First-principles data

[GGA-PBEsol] Mg7InSn2 in I4/mmm, no. 139, Bi_Sn, 10% Bi substitution: DOS near EF (about ±0.4 eV) = 0.290 states/eV per atom
[HSE06+D3(BJ)] Hf3TiSe4Te4 in P3m1, no. 156: DOS near EF (about ±0.4 eV) = 0.211 states/eV per atom